Calculated properties

Compound; Case; Functional; r_Si–Br (bond cleaved in the reaction) [Å]; Mayer bond order of the Si–Br bond broken in the reaction; r_Al–I (bond cleaved in the reaction) [Å]; Mayer bond order of the Al–I bond broken in the reaction; Si–I distance (bond formed in the reaction) [Å]; Si-I Mayer bond order (bond formed by the reaction)
the reactant complex of the gas-phase ligand exchange SiBr4 + AlI3 → SiBr3I + AlBrI2; singlet; ωB97X-D3(BJ); 2.24; 1.03; 2.45; 1.20; 4.16; 0.02